Computed values

K4PbF6 in #167 by HSE06 hybrid DFT → theoretical direct band gap 6.21 eV, theoretical electronic band gap Eg with SOC included 5.57 eV, theoretical minimum direct band gap with spin-orbit coupling 5.57 eV
CrPt9Al2 in P4/mmm by r2SCAN meta-GGA (remark: metallic, and in good metals electrons carry most of the heat) → Pugh ratio (K/G) 2.63, longitudinal sound velocity vL 4.58 km/s, transverse acoustic velocity 2.30 km/s, vm 2.58 km/s, characteristic Debye temperature Θ 313 K, κ_min 0.85 W/mK
In2Sn2Se5 in #12 by r²SCAN+rVV10 → C44 17.3 GPa, C55 14.6 GPa, C66 11.0 GPa, C15 -3.6 GPa, C25 -1.3 GPa, C35 -4.5 GPa
Sr5Ir2Ga5 in #12 by r2SCAN meta-GGA → density of states at the Fermi level 0.70 per eV per atom
fcc lanthanum metal by r2SCAN meta-GGA → B0 23 GPa; vs measured: bulk modulus = 24.8 GPa (fcc)
Pb(OH)Cl in Pnma by r2SCAN meta-GGA → distance to the convex hull 0.0 meV atom⁻¹, E_coh per atom 3.61 eV/atom, volumetric mass density 6.12 g/cm^3, SOC-corrected formation energy -1.209 eV/atom; vs measured: density = 6.14 g/cm³ (laurionite, calculated from X-ray cell), formation enthalpy = -110.1 kcal/mol (laurionite)
K3Ac2BiS6 in #12 by r²SCAN+rVV10 → formation enthalpy -1.8 eV/atom
C13H8BrNO3S in #2 by r²SCAN+rVV10 shifted to the HSE06 gap → refractive index n (λ → ∞) 2.02, ε_inf 4.09, n(589 nm) 2.25, birefringence in the long-wavelength limit 0.795, Δn at 589 nm 1.183, photon energy hν at the 1 per micron onset of direct absorption 2.62 eV